Calculated properties

When Zn3Al2S6 (R3) is calculated with r2SCAN (remark: signs depend on the cell's orientation), the piezoelectric stress coefficient (e11) is 0.02 C/m², the piezoelectric stress coefficient (e14) is 0.03 C/m², the piezoelectric stress coefficient (e15) is -0.13 C/m², the piezoelectric stress coefficient (e22) is 0.00 C/m², the piezoelectric stress coefficient (e31) is -0.13 C/m² and the piezoelectric stress coefficient (e33) is 0.14 C/m².
We ran r²SCAN+U and HSE06 on Cr4OF11 (P2) (remark: signs depend on the cell's orientation) and found that its piezoelectric stress coefficient (e14) is 0.01 C/m², its piezoelectric stress coefficient (e16) is -0.09 C/m², its piezoelectric stress coefficient (e21) is -0.02 C/m², its piezoelectric stress coefficient (e22) is -0.04 C/m², its piezoelectric stress coefficient (e23) is -0.03 C/m² and its piezoelectric stress coefficient (e25) is 0.01 C/m².
When KLaP4O12 (P2_1) is calculated with r2SCAN (remark: signs depend on the cell's orientation), the piezoelectric stress coefficient (e34) is 0.09 C/m² and the piezoelectric stress coefficient (e36) is 0.04 C/m².
When CrP2O7 (P2_1) is calculated with r²SCAN+U and HSE06 (remark: signs depend on the cell's orientation), the piezoelectric stress coefficient (e34) is 0.31 C/m² and the piezoelectric stress coefficient (e36) is 0.00 C/m².
We ran r²SCAN+rVV10 and r²SCAN on C2H9Ag2N2S3Sb (Pc) (remark: signs depend on the cell's orientation) and found that its piezoelectric stress coefficient (e11) is 0.34 C/m², its piezoelectric stress coefficient (e12) is 0.00 C/m², its piezoelectric stress coefficient (e13) is 0.15 C/m², its piezoelectric stress coefficient (e15) is -0.04 C/m², its piezoelectric stress coefficient (e24) is -0.04 C/m² and its piezoelectric stress coefficient (e26) is 0.05 C/m².
When Fe(CO3)(O2) (P1) is calculated with r²SCAN+U+rVV10 and HSE06 (remark: signs depend on the cell's orientation), the piezoelectric stress coefficient (e31) is -0.17 C/m², the piezoelectric stress coefficient (e32) is 0.08 C/m², the piezoelectric stress coefficient (e33) is -0.42 C/m², the piezoelectric stress coefficient (e34) is -0.22 C/m², the piezoelectric stress coefficient (e35) is -0.29 C/m² and the piezoelectric stress coefficient (e36) is -0.16 C/m².
We ran r2SCAN on SrWN3 (P1) (remark: signs depend on the cell's orientation) and found that its piezoelectric stress coefficient (e21) is -0.03 C/m², its piezoelectric stress coefficient (e22) is -1.00 C/m², its piezoelectric stress coefficient (e23) is -0.11 C/m², its piezoelectric stress coefficient (e24) is 0.15 C/m², its piezoelectric stress coefficient (e25) is 0.14 C/m² and its piezoelectric stress coefficient (e26) is 0.29 C/m².
We ran r²SCAN+U and HSE06 on Bi2MnGaO6 (P1) (remark: signs depend on the cell's orientation) and found that its piezoelectric stress coefficient (e11) is 0.72 C/m², its piezoelectric stress coefficient (e12) is 0.82 C/m², its piezoelectric stress coefficient (e13) is 0.67 C/m², its piezoelectric stress coefficient (e14) is 0.63 C/m², its piezoelectric stress coefficient (e15) is -0.26 C/m² and its piezoelectric stress coefficient (e16) is -2.54 C/m².
When EuAl3(BO3)4 (C2) is calculated with r²SCAN and HSE06 (remark: signs depend on the cell's orientation), the piezoelectric stress coefficient (e14) is 1.18 C/m², the piezoelectric stress coefficient (e16) is -0.17 C/m², the piezoelectric stress coefficient (e21) is -1.05 C/m², the piezoelectric stress coefficient (e22) is 1.50 C/m², the piezoelectric stress coefficient (e23) is -0.50 C/m² and the piezoelectric stress coefficient (e25) is 0.67 C/m².
We ran r2SCAN on SmZrF7 (P2_1) (remark: signs depend on the cell's orientation) and found that its piezoelectric stress coefficient (e34) is 0.01 C/m² and its piezoelectric stress coefficient (e36) is 0.02 C/m².
We ran r2SCAN on Al2Se3 (Cc) (remark: signs depend on the cell's orientation) and found that its piezoelectric stress coefficient (e31) is -0.05 C/m², its piezoelectric stress coefficient (e32) is -0.12 C/m², its piezoelectric stress coefficient (e33) is -0.08 C/m² and its piezoelectric stress coefficient (e35) is -0.08 C/m².
We ran r²SCAN and HSE06 on α-Eu2GeS4 (remark: signs depend on the cell's orientation) and found that its piezoelectric stress coefficient (e34) is -0.04 C/m² and its piezoelectric stress coefficient (e36) is -0.01 C/m².
When stannite Cu2CdGeS4 is calculated with r2SCAN (remark: signs depend on the cell's orientation), the piezoelectric stress coefficient (e14) is -0.27 C/m² and the piezoelectric stress coefficient (e36) is -0.15 C/m².
We ran r²SCAN+rVV10 and r²SCAN on ZnAlSbTe (R3m) (remark: signs depend on the cell's orientation) and found that its piezoelectric stress coefficient (e15) is 0.06 C/m², its piezoelectric stress coefficient (e22) is 0.07 C/m², its piezoelectric stress coefficient (e31) is 0.10 C/m² and its piezoelectric stress coefficient (e33) is -0.03 C/m².
When kurgantaite SrCaB5O9Cl·H2O is calculated with r2SCAN (remark: signs depend on the cell's orientation), the piezoelectric stress coefficient (e21) is -1.59 C/m², the piezoelectric stress coefficient (e22) is 0.71 C/m², the piezoelectric stress coefficient (e23) is -0.70 C/m², the piezoelectric stress coefficient (e24) is 0.24 C/m², the piezoelectric stress coefficient (e25) is 0.09 C/m² and the piezoelectric stress coefficient (e26) is 0.16 C/m².
We ran r2SCAN on HgSO4 (Pmn2_1) (remark: signs depend on the cell's orientation) and found that its piezoelectric stress coefficient (e15) is -0.45 C/m², its piezoelectric stress coefficient (e24) is -0.09 C/m², its piezoelectric stress coefficient (e31) is -0.46 C/m², its piezoelectric stress coefficient (e32) is -0.02 C/m² and its piezoelectric stress coefficient (e33) is 0.46 C/m².
When MnAl2Se2S2 (C2) is calculated with r²SCAN and HSE06 (remark: signs depend on the cell's orientation), the piezoelectric stress coefficient (e34) is 0.11 C/m² and the piezoelectric stress coefficient (e36) is -0.01 C/m².
We ran r2SCAN on ordered Sr0.25Ca0.75SnO3 (Pm) (remark: signs depend on the cell's orientation) and found that its piezoelectric stress coefficient (e31) is -0.02 C/m², its piezoelectric stress coefficient (e32) is 0.00 C/m², its piezoelectric stress coefficient (e33) is -0.05 C/m² and its piezoelectric stress coefficient (e35) is -0.03 C/m².
We ran r2SCAN on MgCdS2 (I-42d) (remark: signs depend on the cell's orientation) and found that its piezoelectric stress coefficient (e14) is 0.31 C/m² and its piezoelectric stress coefficient (e36) is 0.29 C/m².
We ran r2SCAN on Ca2MoO5 (C2) (remark: signs depend on the cell's orientation) and found that its piezoelectric stress coefficient (e14) is -0.05 C/m², its piezoelectric stress coefficient (e16) is -0.04 C/m², its piezoelectric stress coefficient (e21) is 0.01 C/m², its piezoelectric stress coefficient (e22) is 0.62 C/m², its piezoelectric stress coefficient (e23) is -0.16 C/m² and its piezoelectric stress coefficient (e25) is 0.09 C/m².
When RhSi3P2 (P1) is calculated with r2SCAN (remark: signs depend on the cell's orientation), the piezoelectric stress coefficient (e21) is 0.12 C/m², the piezoelectric stress coefficient (e22) is -0.11 C/m², the piezoelectric stress coefficient (e23) is 0.02 C/m², the piezoelectric stress coefficient (e24) is 0.05 C/m², the piezoelectric stress coefficient (e25) is -0.03 C/m² and the piezoelectric stress coefficient (e26) is 0.02 C/m².
We ran r2SCAN on half-Heusler HfIrSb (F-43m) (remark: signs depend on the cell's orientation) and found that its piezoelectric stress coefficient (e14) is -0.18 C/m².
We ran r2SCAN on Zn3TeS2 (Cc) (remark: signs depend on the cell's orientation) and found that its piezoelectric stress coefficient (e31) is 0.02 C/m², its piezoelectric stress coefficient (e32) is 0.02 C/m², its piezoelectric stress coefficient (e33) is 0.01 C/m² and its piezoelectric stress coefficient (e35) is 0.00 C/m².
We ran r2SCAN on ordered Ga0.75Al0.25N (Pm) (remark: signs depend on the cell's orientation) and found that its piezoelectric stress coefficient (e31) is 0.00 C/m², its piezoelectric stress coefficient (e32) is 0.02 C/m², its piezoelectric stress coefficient (e33) is -0.03 C/m² and its piezoelectric stress coefficient (e35) is -0.30 C/m².
We ran r²SCAN+rVV10 and r²SCAN on C12H24Br2CaN6O7 (C2) (remark: signs depend on the cell's orientation) and found that its piezoelectric stress coefficient (e34) is 0.02 C/m² and its piezoelectric stress coefficient (e36) is -0.03 C/m².
When Mg2ZnS3 (Cc) is calculated with r2SCAN (remark: signs depend on the cell's orientation), the piezoelectric stress coefficient (e31) is 0.15 C/m², the piezoelectric stress coefficient (e32) is 0.16 C/m², the piezoelectric stress coefficient (e33) is -0.30 C/m² and the piezoelectric stress coefficient (e35) is -0.01 C/m².
We ran r2SCAN on Sm4O4Se3 (Amm2) (remark: signs depend on the cell's orientation) and found that its piezoelectric stress coefficient (e15) is 1.35 C/m², its piezoelectric stress coefficient (e24) is -0.04 C/m², its piezoelectric stress coefficient (e31) is 0.16 C/m², its piezoelectric stress coefficient (e32) is -0.08 C/m² and its piezoelectric stress coefficient (e33) is 0.03 C/m².
When AgCrP2Se6 (C2) is calculated with r²SCAN+rVV10 and PBEsol+U (remark: signs depend on the cell's orientation), the piezoelectric stress coefficient (e14) is 0.01 C/m², the piezoelectric stress coefficient (e16) is 0.05 C/m², the piezoelectric stress coefficient (e21) is 0.06 C/m², the piezoelectric stress coefficient (e22) is -0.05 C/m², the piezoelectric stress coefficient (e23) is -0.02 C/m² and the piezoelectric stress coefficient (e25) is -0.01 C/m².
When CaAlO(BO3) (Ccc2) is calculated with r2SCAN (remark: signs depend on the cell's orientation), the piezoelectric stress coefficient (e15) is 0.03 C/m², the piezoelectric stress coefficient (e24) is 0.10 C/m², the piezoelectric stress coefficient (e31) is 0.37 C/m², the piezoelectric stress coefficient (e32) is 0.58 C/m² and the piezoelectric stress coefficient (e33) is -0.07 C/m².
We ran r2SCAN on Ba2ScO3F (I4mm) (remark: signs depend on the cell's orientation) and found that its piezoelectric stress coefficient (e15) is -0.11 C/m², its piezoelectric stress coefficient (e31) is 0.02 C/m² and its piezoelectric stress coefficient (e33) is -1.27 C/m².
When ordered Al2CSe0.5S0.5 (I-4) is calculated with r2SCAN (remark: signs depend on the cell's orientation), the piezoelectric stress coefficient (e14) is 0.08 C/m², the piezoelectric stress coefficient (e15) is -0.02 C/m², the piezoelectric stress coefficient (e31) is -0.04 C/m² and the piezoelectric stress coefficient (e36) is 0.20 C/m².
We ran r2SCAN on Ag4CdGe2S7 (Cc) (remark: signs depend on the cell's orientation) and found that its piezoelectric stress coefficient (e11) is -0.04 C/m², its piezoelectric stress coefficient (e12) is -0.26 C/m², its piezoelectric stress coefficient (e13) is 0.20 C/m², its piezoelectric stress coefficient (e15) is 0.19 C/m², its piezoelectric stress coefficient (e24) is -0.14 C/m² and its piezoelectric stress coefficient (e26) is -0.15 C/m².